{"formula": "Sc2SbSe", "sg": "C2/m, monoclinic", "xc": "optPBE-vdW", "calculated band gap [eV]": 0.0}